| formula | system | theory | remark | result |
|---|---|---|---|---|
| reaction SiCl* → Cl* + Si* on Ni-terminated δ-Ni2Si(100) (axes b < a < c) precovered with 15.3 Si per nm² | supercell area of 1.05 nm² | RPBE//rev-vdW-DF2 | the barrier may be too high, as the path starts above the reactants' lowest state | activation barrier for the back reaction starting from separately adsorbed products 1.02 eV |
| the reaction C2H6* → C2H5* + H* on Sc/Si-terminated ScSi(010) (axes c < a < b) | - | rev-vdW-DF2 | this method missed its lab check | E_TS − E_IS, with the adsorbed reactant as initial state 1.11 eV; transition-state level on the energy profile, with the gas-phase reactant as zero 0.75 eV |